Computed values

When VMgB4 (P6/mmm, No. 191) is calculated with r²SCAN, the interband ε2 (3 eV) is 12 and the interband ε2 (5 eV) is 6.4.